Calculated properties

Q: What does r2SCAN meta-GGA give for Al7Mn3 in P3m1?
A: The density of states within about 0.2 eV of the Fermi level is 0.527 states/eV per atom, the spin polarisation near the Fermi level is -30.17 % and the largest spin moment on one atom is 3.598 μB.